At the transition-state theory on rev-vdW-DF2//r2SCAN+rVV10 level, HfI4 adsorbed on a full inhibitor layer of (dimethylamino)trimethylsilane (bound by SiMe3(NMe2) + H* → SiC3H9* + C2H7N; 2.5 per nm²), less one molecule per cell, on amorphous HfO2 surface with an OH density of 6.7 nm⁻² (1.19 nm² slab cell, gas phase at 10 Pa) (remark: not checked against measurements; it binds more strongly between the inhibitors; one patch of a glass that a learned potential made; with estimated vibrations) shows a log10 of the equilibrium site occupancy (fraction of sites) by the intact molecule at 250 °C, neglecting reactions of -5.0.